When hexagonal Sn (space group P6_3/mmc, No. 194) is calculated with GGA-PBE, the mean nearest-neighbour distance is 2.874 angstrom, the a-axis lattice constant is 4.700 angstrom, the length of lattice vector c is 15.36 angstrom and the average of the 4 shortest interatomic distances from the Sn site is 2.879 angstrom.